Computed values

elementary step CH2CN(CH2)CH2* + * → CH2CNCH2* + CH2* on Si-terminated NiSi2(111) / rev-vdW-DF2 / d(N–C) at the transition state for the bond being cleaved: 2.49 Å / transition-state imaginary-mode wavenumber with immobile slab atoms, sign dropped: 161 cm⁻¹ / q_ads(TS), net Bader charge: -2.36 e / ZPE difference between transition state and initial state: -0.14 eV
CH3CH(CH2)NC(CH3)NC(CH2)CH3(a) → CH3C(CH2)NC(CH3)N(a) + CH3CHCH2(a) on the copper (111) surface / rev-vdW-DF2 / d(N–C) at the transition state for the bond being cleaved: 2.10 Å / transition-state imaginary-mode wavenumber with immobile slab atoms, sign dropped: 389 cm⁻¹ / q_ads(TS), net Bader charge: -0.81 e / ZPE difference between transition state and initial state: -0.09 eV
CH3CH(CH2)NC(CH2)NC(CH3)CH3* → CH3CH(CH2)NC(CH2)N* + CH3CCH3* on Ni/Si-terminated NiSi(111) / rev-vdW-DF2 / d(N–C) at the transition state for the bond being cleaved: 2.57 Å / transition-state imaginary-mode wavenumber with immobile slab atoms, sign dropped: 132 cm⁻¹ / q_ads(TS), net Bader charge: -3.09 e / ZPE difference between transition state and initial state: -0.13 eV
CH2NC* → CH2* + CN* reaction on nickel-terminated δ-Ni2Si(100) (axes b < a < c) / rev-vdW-DF2 / d(N–C) at the transition state for the bond being cleaved: 1.92 Å / transition-state imaginary-mode wavenumber with immobile slab atoms, sign dropped: 388 cm⁻¹ / q_ads(TS), net Bader charge: -0.64 e / ZPE difference between transition state and initial state: -0.07 eV
CH3N(C)CH2CN(CH)CH3(a) → CH3N(C)CH2CNCH3(a) + CH(a) on the nickel (111) surface / rev-vdW-DF2 / d(N–C) at the transition state for the bond being cleaved: 1.85 Å / transition-state imaginary-mode wavenumber with immobile slab atoms, sign dropped: 403 cm⁻¹ / q_ads(TS), net Bader charge: -0.84 e / ZPE difference between transition state and initial state: -0.05 eV
*CH3NC → *CH3 + *CN on β-Mo2N(001) (Mo/N-terminated) / rev-vdW-DF2 / d(N–C) at the transition state for the bond being cleaved: 1.95 Å / transition-state imaginary-mode wavenumber with immobile slab atoms, sign dropped: 567 cm⁻¹ / q_ads(TS), net Bader charge: -1.18 e / ZPE difference between transition state and initial state: -0.13 eV
the reaction CH2NC* → CH2* + CN* on Ru/Si-terminated CsCl-type RuSi(110) / rev-vdW-DF2 / d(N–C) at the transition state for the bond being cleaved: 2.16 Å / transition-state imaginary-mode wavenumber with immobile slab atoms, sign dropped: 274 cm⁻¹ / q_ads(TS), net Bader charge: -0.59 e / ZPE difference between transition state and initial state: -0.09 eV
CH3N(C)CH2CH2N(C)CH2* → CH3N(C)CH2CH2NC* + CH2* on Al/Co-terminated CoAl(110) / rev-vdW-DF2 / d(N–C) at the transition state for the bond being cleaved: 2.00 Å / transition-state imaginary-mode wavenumber with immobile slab atoms, sign dropped: 514 cm⁻¹ / q_ads(TS), net Bader charge: -1.66 e / ZPE difference between transition state and initial state: -0.11 eV
CHNC(a) → CH(a) + CN(a) on the molybdenum (111) surface / rev-vdW-DF2 / d(N–C) at the transition state for the bond being cleaved: 1.79 Å / transition-state imaginary-mode wavenumber with immobile slab atoms, sign dropped: 457 cm⁻¹ / q_ads(TS), net Bader charge: -2.04 e / ZPE difference between transition state and initial state: -0.07 eV
the reaction CH3C(CH)NC(CH3)N* → CH3C(CH)N* + CH3CN* on Al/Ni-terminated NiAl(110) / rev-vdW-DF2 / d(N–C) at the transition state for the bond being cleaved: 2.05 Å / transition-state imaginary-mode wavenumber with immobile slab atoms, sign dropped: 371 cm⁻¹ / q_ads(TS), net Bader charge: -2.49 e / ZPE difference between transition state and initial state: -0.11 eV